{"formula": "Ni substituting for Al at the Σ3 (111)[1-10] symmetric tilt grain boundary in CsCl-type RuAl", "case": "boundary loaded with 1.62 solute atoms per nm²", "xc": "PBEsol", "remark": "not checked against measurements", "segregation energy from the same sort of site in bulk RuAl (negative if bound) at the most stable site [eV]": -0.34}